amorphous SiO$_{2}$ slab bearing 4.1 OH per square nanometer of surface, band of the rock of CH3 bonded to Si (mixed with the antisymmetric Si-C stretch of CH3 bonded to Si; the 3rd highest in wavenumber of 3 such; one mode per cell) at the reacting site after the step O-H* + SiMe3(OMe) → O-SiMe2(OMe)* + CH4, A$_{cell}$ = 1.5 nm² / r²SCAN+rVV10 (remark: not checked against measurements; one small patch, and a learned potential made the glass; the product may have lower forms) / surface-normal component of the infrared intensity per cell: 3.0 km/mol
otherwise H-covered Si(001)-2×1, band of the antisymmetric Ge-H stretch of GeH2 bonded to Ge and Si (one mode per cell) at the reacting site after the step Ge2H6(g) → Ge2H5* + H* (at the two atoms of one dimer (bare Si and bare Si)), 2.4 nm² cell / rev-vdW-DF2 (remark: not checked against measurements; the product may have lower forms) / surface-normal component of the infrared intensity per cell: 19 km/mol
β-Si$_{3}$N$_{4}$(0001) with surface densities of 6.0 nm⁻² for NH$_{2}$ and 6.0 nm⁻² for NH, band of the antisymmetric N-H stretch of weakly hydrogen-bonded NH2 bonded to Si (one mode per cell) at the reacting site before the step N-H* + SiHCl3 → N-SiHCl2* + HCl, A$_{cell}$ = 1.5 nm² / r²SCAN+rVV10 (remark: not checked against measurements) / surface-normal component of the infrared intensity per cell: 3.7 km/mol
amorphous InGaZnO$_{4}$ slab bearing 6.9 OH per square nanometer of surface, band of the O-H stretch of OH bonded to Ga (one mode per cell) at the reacting site after the step O-SiH2(NHtBu)* + H2O → O-SiH2(OH)* + tBuNH2 (earlier: SiH2(NHtBu)2 binds at O-H and loses NHtBu as tBuNH2), A$_{cell}$ = 1.2 nm² / r²SCAN+rVV10 (remark: not checked against measurements; one small patch, and a learned potential made the glass; the product may have lower forms) / surface-normal component of the infrared intensity per cell: 2.3 km/mol
amorphous HfO2 with 6.7 OH per nm², band of the Hf-O stretch of O bonded to Hf and Mo (the lower in wavenumber of 2 such; one mode per cell) at the reacting site after the step O-H* + MoO2Cl2 → O-MoO2Cl* + HCl, 1.2 nm² cell / DFT (PBEsol) (remark: not checked against measurements; one small patch, and a learned potential made the glass; the product may have lower forms) / surface-normal component of the infrared intensity per cell: 41 km/mol
hydroxylated α-Al2O3(0001), with 15.3 bridging OH per nm², band of the skeletal bend at CH bonded to two C (the 3rd highest in wavenumber of 4 such; one mode per cell) at the reacting site after the step O-H* + SiPh(OMe)3 → O-SiPh(OMe)2* + MeOH, 1.4 nm² cell / rev-vdW-DF2 (remark: not checked against measurements; the product may have lower forms) / surface-normal component of the infrared intensity per cell: 0.4 km/mol
bare (110) face of AlAs, band of the C-C stretch of CH3 bonded to C (mixed with the rock of CH3 bonded to C; the higher in wavenumber of 2 such; 2 modes per cell) at the reacting site after the step AsH2C(CH3)3(g) → AsHC(CH3)3* + H* (at two bonded surface atoms (bare Al and bare As)), A$_{cell}$ = 1.4 nm² / r²SCAN+rVV10 (remark: not checked against measurements; the product may have lower forms) / surface-normal component of the infrared intensity per cell: 0.9 km/mol
bare GaN(10$\bar{1}$0), band of the antisymmetric N-C stretch of CH3 bonded to N (one mode per cell) at the reacting site after the step SiMe3(NMe2) → SiMe3* + NMe2*, A$_{cell}$ = 1.0 nm² / DFT (PBEsol) (remark: not checked against measurements; the product may have lower forms) / surface-normal component of the infrared intensity per cell: 0.0 km/mol
bare Ir(111) surface, band of the Ir-C stretch of CH2 bonded to C and Ir (one mode per cell) at the reacting site before the step ZnEt* → Zn* + Et* (earlier: ZnEt2 dissociates at its bond to Et), A$_{cell}$ = 1.0 nm² / rev-vdW-DF2 (remark: not checked against measurements) / surface-normal component of the infrared intensity per cell: 0.2 km/mol
H-terminated Ge(111), band of the bend of GeH bonded to three Ge (2 modes per cell) at the reacting site before the step GeH3(g) + H* → GeH4(g) (at a surface Ge atom), A$_{cell}$ = 1.2 nm² / r²SCAN+rVV10 (remark: not checked against measurements) / surface-normal component of the infrared intensity per cell: 0.0 km/mol
AlN(10$\bar{1}$0) fully covered with Al–NH$_{2}$ and N–H groups (one adsorbate per top-layer Al or N), band of the antisymmetric Hf-N stretch of NH2 bonded to Hf (2 modes per cell) at the reacting site before the step N-H* + N-Hf(NH2)3* → (N)2Hf(NH2)2* + NH3 (earlier: HfCl4 binds at N-H and loses Cl as HCl, then NH3 replaces the grafted group's Cl with NH2, releasing HCl (three times)), A$_{cell}$ = 0.9 nm² / DFT (PBEsol) (remark: not checked against measurements; another conformer than in r2SCAN+rVV10; less sure, as it couples to atoms that were held) / surface-normal component of the infrared intensity per cell: 5.0 km/mol
bare Ru(0001) surface, band of the C-H stretch of CH3 bonded to N (the 4th highest in wavenumber of 4 such; one mode per cell) at the reacting site after the step Ti(NMe2)4 → Ti(NMe2)3* + NMe2*, A$_{cell}$ = 1.0 nm² / DFT (PBEsol) (remark: not checked against measurements; the product may have lower forms) / surface-normal component of the infrared intensity per cell: 0.6 km/mol